Calculated properties

## gaseous MoCl5(NCO), name: pentachloro(isocyanato)molybdenum
B2GP-PLYP-D3(BJ)//ωB97X-D3(BJ) results
remark: not checked against measurements
vertical ionization potential: 10.67 eV
adiabatic ionization energy (rearranged cation): 9.54 eV
E(neutral) − E(anion) with both at the neutral equilibrium geometry: 4.07 eV
adiabatic electron affinity (AEA): 4.42 eV
VDE of the anion: 4.36 eV

## gaseous Ga(EtCp)Me, name: (ethylcyclopentadienyl)(methyl)gallium
ωB97M-V//ωB97X-D3(BJ) results
remark: not checked against measurements
vertical ionization potential: 6.72 eV
adiabatic ionization energy: 5.17 eV
E(neutral) − E(anion) with both at the neutral equilibrium geometry: 0.77 eV
electron affinity (adiabatic, anion rearranged): 1.67 eV
vertical detachment energy of the isomerized anion: 2.39 eV